First-principles data

bare Ru(0001) surface, reaction HfCl4 → HfCl3* + Cl* at a full inhibitor layer of iodoethane (bound by EtI → C2H4* + I* + ½ H2; 2.5 per nm²), 1.57 nm² cell
functional: rev-vdW-DF2//r2SCAN+rVV10
remark: not checked against measurements; an unconfirmed saddle; the inhibitors move aside, over an unknown barrier
apparent barrier (transition state vs. separated reactants): 0.53 eV
reaction barrier from the adsorbed state: 0.86 eV
ΔETS = ETS(with inhibitor) − ETS(without inhibitor), best site on each surface: 2.85 eV

amorphous SiO₂ surface bearing 4.1 OH groups per nm², reaction [C2H2N3]* + Mo(CO)6 → [C2H2N3]Mo(CO)5* + CO at a full inhibitor layer of 1,2,4-triazole (bound by triazole + OH* → C2H2N3* + H2O; 3.4 per nm²), 1.45 nm² cell
functional: r2SCAN+rVV10
remark: not checked against measurements; an unconfirmed saddle; one patch of a glass that a learned potential made; the slab has a lower form
apparent barrier (transition state vs. separated reactants): 0.80 eV
reaction barrier from the adsorbed state: 1.41 eV

bare amorphous Al₂O₃ substrate, reaction HfCl4 → HfCl3* + Cl* at a full inhibitor layer of (dimethylamino)trimethylsilane (bound by SiMe3(NMe2) → SiC4H12N* + CH3*; 0.9 per nm²), 1.11 nm² cell
functional: rev-vdW-DF2//r2SCAN+rVV10
remark: not checked against measurements; an unconfirmed saddle; one patch of a glass that a learned potential made
apparent barrier (transition state vs. separated reactants): -1.41 eV
reaction barrier from the adsorbed state: 0.69 eV
ΔETS = ETS(with inhibitor) − ETS(without inhibitor), best site on each surface: 0.86 eV

amorphous Si3N4 with 4.3 NH2 and 4.3 NH per nm², reaction Ru(C6H6)(chd) → Ru(C6H6)* + chd (Ru(C6H6)(chd) = (benzene)(1,3-cyclohexadiene)ruthenium) at a full inhibitor layer of acetic acid (bound by AcOH + NH2* → C2H3O2* + NH3; 4.3 per nm²), 1.16 nm² cell
functional: rev-vdW-DF2//r2SCAN+rVV10
remark: not checked against measurements; from a constrained structure, not a true saddle; its edge-sharing tetrahedra may be unusually reactive; one patch of a glass that a learned potential made; the constraint may raise the top; the slab has a lower form; the true top may be higher
apparent barrier (transition state vs. separated reactants): 3.22 eV
reaction barrier from the adsorbed state: 3.93 eV
ΔETS = ETS(with inhibitor) − ETS(without inhibitor), best site on each surface: 1.41 eV

bare W(110) surface, reaction MoCl5 → MoCl4* + Cl* at a full inhibitor layer of methanesulfonic acid (bound by MeSO3H → CH3SO3* + ½ H2; 6.1 per nm²), 1.48 nm² cell
functional: rev-vdW-DF2//r2SCAN+rVV10
remark: not checked against measurements; from a constrained structure, not a true saddle
apparent barrier (transition state vs. separated reactants): 2.97 eV
ΔETS = ETS(with inhibitor) − ETS(without inhibitor), best site on each surface: 9.11 eV